DFT results

At the PET-OMat-S (machine-learned potential) level, orthorhombic SiGe (Pmma) shows an energy relative to the P4322 ordering of 0.038 meV atom⁻¹.